Simulation summary

r2SCAN+rVV10 predicts that InSiS3 (space group P-31m) has a V/N of 22 Å^3/atom.